Calculated properties

r2SCAN+rVV10//rev-vdW-DF2 run on MoF6* → MoF5* + F* on Mo(110) precovered with 5.3 H/nm², surface cell area 1.12 nm² (remark: the same calculation in rev-vdW-DF2 missed its lab check on clean surfaces' barriers; any barrier to entering the layer is left out; DFT didn't follow the whole path; the saddle is mainly another motion than the bond's breaking; further bonds break past the saddle) finished: apparent activation barrier, referenced to the gas-phase reactant = -2.93 eV
hybrid DFT (HSE06) run on zinc-blende GeSi (space group F-43m), interstitial Zn (remark: a lower state may be missing; this method missed its lab check) finished: ε(+/0) − Ev = 0.55 eV, donor ionization energy (+/0) = 0.55 eV
ωB97M-V//PBE0-D3(BJ) run on gas-phase reaction MgCl(NEt2) → MgCl + NEt2 (remark: not checked against measurements) finished: ΔH_diss(298 K) of the bond = 297.1 kJ/mol, G(products) − G(reactants) at 298 K and 1 bar = 249 kJ/mol, G(products) − G(reactants) at 500 K and 1 bar = 216 kJ/mol, G(products) − G(reactants) at 700 K and 1 bar = 182 kJ/mol
HSE06+rVV10 on r2SCAN+rVV10 geometries run on one Ta atom on free-standing monolayer h-BN with a 21.8° tilt boundary of pentagons and heptagons, with N-N bonds (remark: not checked against measurements) finished: out-of-plane migration barrier through the layer, starting at the deepest site = 4.61 eV
DFT (r2SCAN) run on oxygen at the (11-24)[1-100] symmetric tilt grain boundary in hcp ruthenium, one segregated atom for every 0.65 nm² of boundary (remark: this method missed its lab check) finished: solute binding energy at the most stable site relative to an interstitial site in bulk Ru, negative if bound = -1.96 eV
r2SCAN on r2SCAN+rVV10 geometries run on α-cristobalite SiO2 (101) with silanol number αOH = 4.9 nm⁻² (single silanols), O atom (in Cl3HOW; bonded to H and W) of the adsorbed product of the step O-WCl4* + H2O → O-WCl3(OH)* + HCl (earlier: WCl5 binds at O-H and loses Cl as HCl), coverage = 0.61/nm2 (remark: the product may have lower forms; less sure, as electrons probably drifted into a level that the hole pulls down) finished: Bader charge on core-ionised O, counting the hole's positive charge = -0.73 e, core-hole-induced increase in the adsorbate's Bader electron count (overestimates CT) = 0.23
hybrid DFT (HSE06) run on HfO2 (space group Pca21), N on O's site next to interstitial H, in its lowest form at each charge (remark: not checked against measurements) finished: algebraically smallest eigenvalue of Pij, the elastic dipole tensor, in the 0 charge state (positive if the crystal expands) = 1.2 eV, intermediate eigenvalue of the elastic dipole tensor in charge state 0 (positive for lattice expansion) = 4.0 eV, largest eigenvalue of the defect force-dipole tensor at charge 0 (positive when the defect expands the lattice) = 5.2 eV
rev-vdW-DF2 run on the reaction C2H5* → CH3* + CH2* on Ir(111) (remark: this method missed its lab check) finished: forward activation barrier from the adsorbed reactant = 1.40 eV